Simulation summary

| crystal | symmetry | method | remark | result |
|---|---|---|---|---|
| tetragonal LaThN2 | I41/amd, #141 | r2SCAN | - | volumetric mass density 9.27 g/cm^3; cohesive energy Ec 6.53 eV/atom; density of states at the Fermi energy 0.307 per eV per atom |
| 1 µm layer of doped (1 × 10¹⁵/cm³) Al3GaAs4 | - | VASP (mBJ) | an upper limit | log₁₀ J_tun at breakdown -20 A/cm² |
| Fe3GaAlB3 | Pmma | r2SCAN | - | atomic volume 10 Å3/atom |
| Al2O3: α-Al2O3 with 1 C and 2 Ga added, and 1 Al and 1 O removed, in charge state −1, structure d759d7 | - | Our DFT code (PBEsol) | - | energy difference ΔE with respect to the starting configuration -0.05 eV |
| GaP with 5×10¹⁶ cm⁻³ Cd at +0.39% strain | - | effective-mass theory with HSE06 parameters and dopant level | the next with an even envelope | energy separation to the next level 22.2 meV |
| Si: the Si(001) surface with 1 Si and 4 H added, structure 3cf9a2 | - | Our DFT code (PBEsol) | - | energy difference ΔE with respect to the starting configuration -1.80 eV |
| NbO(PO4) | P4/nmm | PBEsol | - | volumetric mass density 4.00 g/cm^3 |
| trigonal Cu3ZnTe4 (0001) surface | P-3m1, #164 | PBE | - | γ_surf 0.0 J m-2 |
| RhSiAs | P21/c | r2SCAN | - | magnetization M 0.0 μ_B/atom |
| rhombohedral La3InO6 | R-3, #148 | r2SCAN | - | computed bandgap 4.0 eV |
| tetragonal BaAl4 | I4/mmm, #139 | r2SCAN | - | atomic volume 24 Å3/atom |
| NC–Si–NH–Si(NH)(O)–F surface dimer under −0.4% strain | - | Quantum ESPRESSO (PBE, equivalent core) | - | core-level shift (CLS) of O 1s -0.65 eV; right-atom Si 2p core level shift 3.33 eV |